Task: estimate the DFT-PBEsol result for Li5LaSi4 (P4/m) (remark: doubtful).
Answer: density of states within about 0.4 eV of the Fermi energy 0.364 states/eV per atom

Q: What does WC give for In substituting for Sn (next to 3 Co and 3 Cu) in CoAuCu2Sn4 (P3m1) (25% In)?
A: The density of states within about 0.4 eV of the Fermi energy is 0.531 states/eV per atom.

Q: What does DFT (LDA) give for MnHf₂ (Fd3̄m)?
A: The density of states within about 0.4 eV of the Fermi energy is 0.930 states/eV per atom.

Task: estimate the DFT-PBE result for substitutional Zr on the W site (Zr_W) in RuWP₂ (Pmn2₁) (Zr doping level: 25%).
Answer: density of states within about 0.4 eV of the Fermi energy 0.582 states/eV per atom

Task: estimate the PBE+rVV10L result for AlScIn₄As₄N₂ (P3m1).
Answer: density of states within about 0.4 eV of the Fermi energy 0.107 states/eV per atom

Q: What does rev-vdW-DF2 give for the neutral Mo vacancy (V_Mo) in MoSi₃C₄ (P3m1) (calculated in a cell of 32 atoms) (remark: doubtful: the average over energy may be far from the value at the Fermi level itself, and can even change the other way)?
A: The density of states within about 0.4 eV of the Fermi energy is 0.228 states/eV per atom.

Task: estimate the DFT-PBEsol result for CSi2 (Cm).
Answer: density of states within about 0.4 eV of the Fermi energy 0.100 states/eV per atom

Q: What does DFT-PBEsol give for NbTa₂HfO₈ (Imm2)?
A: The density of states within about 0.4 eV of the Fermi energy is 0.385 states/eV per atom.

Q: What does DFT-r2SCAN give for Nb2TiVO8 (Cm)?
A: The density of states within about 0.4 eV of the Fermi energy is 0.283 states/eV per atom, the degree of spin polarisation around EF is 49.11 % and the maximum spin magnetic moment on a single atom is 1.385 Bohr magnetons.

Q: What does DFT-PBEsol give for Ga substituting for Si in Pt2Si (I4/mmm) (1 in 8) (remark: doubtful: the average over energy may be far from the value at the Fermi level itself, and can even change the other way)?
A: The density of states within about 0.4 eV of the Fermi energy is 0.332 states/eV per atom.

Task: estimate the DFT-PBEsol result for Co substituting for Cu in AlCu (P-6m2) (1 in 18).
Answer: density of states within about 0.4 eV of the Fermi energy 0.222 states/eV per atom

Q: What does optB86b-vdW give for substitutional Si on the Al site (Si_Al) in AlOs₂W (Fm3̄m) (site fraction 1/8)?
A: The density of states within about 0.4 eV of the Fermi energy is 0.596 states/eV per atom.

Task: estimate the RPBE result for a neutral Sb vacancy in InGaSbBi (R3m) (28-atom cell).
Answer: density of states within about 0.4 eV of the Fermi energy 0.350 states/eV per atom

Task: estimate the DFT-PBEsol result for WN (P63mc).
Answer: density of states within about 0.4 eV of the Fermi energy 0.654 states/eV per atom

Q: What does DFT-PBEsol give for W7Mo (P-4m2)?
A: The density of states within about 0.4 eV of the Fermi energy is 0.463 states/eV per atom.

Task: estimate the DFT-PBEsol result for substitutional W on the Hf site (W_Hf) (site 3 of 3) in Hf₅C₂N₃ (C2/m) (W doping level: 6.67%).
Answer: density of states within about 0.4 eV of the Fermi energy 0.242 states/eV per atom